Calculated properties

Task: estimate the r2SCAN result for SrNb2O4 [Pmm2].
Answer: bulk modulus 160 GPa

Q: What does r2SCAN give for monoclinic V-Ni-Cu compound V2Ni4Cu3 [No. 12]?
A: The bulk modulus is 201 GPa.

Task: estimate the r2SCAN result for orthorhombic cobalt oxide Co2O3 [No. 60].
Answer: bulk modulus 287 GPa

Q: What does r2SCAN give for monoclinic Pt2AsTe3 [No. 12]?
A: The bulk modulus is 46 GPa.

Q: What does r2SCAN+rVV10 give for TlSe-type InGaTe2?
A: The bulk modulus is 25 GPa.

Task: estimate the r2SCAN result for hexagonal vanadium sulfide VS [No. 194].
Answer: bulk modulus 97 GPa

Task: estimate the r2SCAN result for hexagonal potassium gallium tungsten nitride KGa2W6N9 [No. 174].
Answer: bulk modulus 162 GPa

Q: What does r2SCAN give for monoclinic BaSrSi3O8 [No. 14]?
A: The bulk modulus is 60 GPa.

Task: estimate the r2SCAN result for rhombohedral GeSb [No. 160].
Answer: bulk modulus 35 GPa

Task: estimate the r2SCAN result for HfTi2TaNbC4N [Cm].
Answer: bulk modulus 284 GPa

Task: estimate the PBEsol result for orthorhombic lutetium gallium telluride Lu4GaTe3 [No. 65].
Answer: bulk modulus 64 GPa

Task: estimate the r2SCAN result for orthorhombic Pd-Tl compound Pd3Tl [No. 25].
Answer: bulk modulus 144 GPa